{"formula": "MgCd₂Hg₂Se₅", "sg": "I4̄m2", "case": "(100) face, 8.6 Å slab", "xc": "MACE-MPA-0 (machine-learned potential)", "surface energy γ [J m-2]": 0.23}
{"formula": "Mg₂Pb₃S₄Se", "sg": "R3̄m", "case": "(112̄0) face, 6.0 Å slab", "xc": "optPBE-vdW", "remark": "doubtful: it includes the strain energy of another functional's geometry", "surface energy γ [J m-2]": 0.66}
{"formula": "In", "sg": "P6₃/m", "case": "(101̄1) face, 8.2 Å slab", "xc": "DFT (PBEsol)", "surface energy γ [J m-2]": 0.37, "lab value": "In (I4/mmm): mean surface energy = 0.63 J/m² (generally measured just below the melting point)"}
{"formula": "Pt₂AuCu", "sg": "R3̄m", "case": "(112̄0) face, 12.4 Å slab", "xc": "r²SCAN+D3(BJ)", "surface energy γ [J m-2]": 2.36}
{"formula": "AuAg2", "sg": "Immm", "case": "(100) surface, 7.1 Å film", "xc": "EAM (force field)", "surface energy γ [J m-2]": 1.14}
{"formula": "Ga2GeBi", "sg": "I-42d", "case": "(110) surface, 4.2 Å film", "xc": "HISS", "remark": "doubtful: it includes the strain energy of another functional's geometry", "surface energy γ [J m-2]": 0.49}
{"formula": "LiMnIrO₆", "sg": "P312", "case": "(112̄0) face, 7.5 Å slab", "xc": "r2SCAN meta-GGA", "remark": "doubtful", "surface energy γ [J m-2]": 0.61}
{"formula": "Cd₂Hg₂ZnS₅", "sg": "Cm", "case": "(010) face, 6.1 Å slab", "xc": "r2SCAN meta-GGA", "surface energy γ [J m-2]": 0.41}
{"formula": "K₂PdF₄", "sg": "C2/m", "case": "(110) face, 5.0 Å slab", "xc": "DFT (PBEsol)", "surface energy γ [J m-2]": 0.29}
{"formula": "Sc4Zn3Si", "sg": "R-3m", "case": "(10-10) surface, 5.4 Å film", "xc": "DFT (PBEsol)", "surface energy γ [J m-2]": 1.56}
{"formula": "Lu₂TlF₇", "sg": "Cmmm", "case": "(100) face, 13.7 Å slab", "xc": "r2SCAN meta-GGA", "surface energy γ [J m-2]": 0.49}
{"formula": "MgFe₄Sn₆", "sg": "I4̄2m", "case": "(100) face, 9.8 Å slab", "xc": "BEEF-vdW", "remark": "doubtful: it includes the strain energy of another functional's geometry", "surface energy γ [J m-2]": 0.83}